Calculated properties

With PBE, we obtain for the (110) surface of TaWMo in I4mm (9.0 Å film) a density of states within about 0.2 eV of the Fermi energy of 0.745 states/eV per atom. Calculations on PtPdSi2 (100) in Pmn2_1, No. 31 (slab thickness = 7.1 Å) with PBEsol yield a density of states within about 0.2 eV of the Fermi energy of 0.382 states/eV per atom. Calculations on a (001) thin film of indium (about 7 Å thick, with antimony in place of the outermost indium) with LDA yield a density of states within about 0.2 eV of the Fermi energy of 0.767 states/eV per atom. With RPBE, we obtain for the (100) surface of MnP-type NiSi in Pnma (10.2 Å film) a density of states within about 0.2 eV of the Fermi energy of 0.432 states/eV per atom. With LDA, we obtain for the (001) surface of AgCu6 in C2/m (5.7 Å film) a density of states within about 0.2 eV of the Fermi energy of 0.311 states/eV per atom. With r2SCAN, we obtain for the (001) surface of NiFe in C2/m (12.8 Å film) a density of states within about 0.2 eV of the Fermi energy of 0.689 states/eV per atom, a degree of spin polarisation around EF of -59.32 % and a largest single-site spin moment (m_max) of 3.109 μ_B. Calculations on the (10-10) surface of C14 HfAl2 in P63/mmc (9.1 Å film) with r2SCAN+D3(BJ) yield a density of states within about 0.2 eV of the Fermi energy of 0.407 states/eV per atom. Calculations on NiCu2Al3 (10-10) in P-3m1, No. 164 (slab thickness = 14.3 Å) with PBE yield a density of states within about 0.2 eV of the Fermi energy of 0.264 states/eV per atom. Calculations on a (010) thin film of Ba2AlAs (thickness: approx. 8 Å, indexing: ordered cell) with revPBE+D3(BJ) yield a density of states within about 0.2 eV of the Fermi energy of 1.000 states/eV per atom. Calculations on MnCuInAl (110) in P4mm, No. 99 (slab thickness = 6.3 Å) with PBE yield a density of states within about 0.2 eV of the Fermi energy of 0.626 states/eV per atom and a largest single-site spin moment (m_max) of 3.271 μ_B. With LDA, we obtain for ruthenium (0001) (slab thickness = 4.3 Å) a density of states within about 0.2 eV of the Fermi energy of 1.289 states/eV per atom. With r2SCAN, we obtain for iron (001) in Fm-3m, No. 225 (slab thickness = 8.5 Å) (remark: doubtful) a density of states within about 0.2 eV of the Fermi energy of 2.154 states/eV per atom. With PBE, we obtain for LaCuSbO in P4/nmm a density of states within about 0.2 eV of the Fermi energy of 0.322 states/eV per atom. Calculations on Hg2STe in R3m, No. 160 with r2SCAN+D3(BJ) yield a density of states within about 0.2 eV of the Fermi energy of 0.063 states/eV per atom. Calculations on a (10-10) thin film of hafnium (about 11 Å thick, with tungsten in place of the outermost hafnium) with r2SCAN yield a density of states within about 0.2 eV of the Fermi energy of 1.311 states/eV per atom. Calculations on a (10-10) film of TaMo3N4 (about 7 Å thick, with As for the outermost N) with PBEsol yield a density of states within about 0.2 eV of the Fermi energy of 0.633 states/eV per atom. With PBE, we obtain for WMo3N4 in P-6m2, No. 187 a density of states within about 0.2 eV of the Fermi energy of 0.354 states/eV per atom. With PBE, we obtain for CrSn2 (0001) in P6_222, No. 180 (slab thickness = 12.4 Å) a density of states within about 0.2 eV of the Fermi energy of 0.701 states/eV per atom, a degree of spin polarisation around EF of -2.05 % and a largest single-site spin moment (m_max) of 3.572 μ_B. Calculations on CrB-type calcium monosilicide (100) (slab thickness = 13.5 Å) with LDA yield a density of states within about 0.2 eV of the Fermi energy of 0.525 states/eV per atom. With PBEsol, we obtain for the (11-20) surface of Ag2PdSn in P3m1 (9.2 Å film) (remark: doubtful) a density of states within about 0.2 eV of the Fermi energy of 0.407 states/eV per atom. With r2SCAN, we obtain for WMo2CrN4 (11-20) in P-3m1, No. 164 (slab thickness = 7.0 Å) (remark: doubtful) a density of states within about 0.2 eV of the Fermi energy of 0.608 states/eV per atom. Calculations on MgPb (110) in P4/mmm, No. 123 (slab thickness = 10.4 Å) with LDA yield a density of states within about 0.2 eV of the Fermi energy of 0.473 states/eV per atom. Calculations on W3GeSi5 (010) in Fmm2, No. 42 (slab thickness = 6.9 Å) with LDA yield a density of states within about 0.2 eV of the Fermi energy of 0.717 states/eV per atom. Calculations on HfTiGe2Si2 (110) in F222, No. 22 (slab thickness = 8.6 Å) with PBEsol yield a density of states within about 0.2 eV of the Fermi energy of 0.623 states/eV per atom.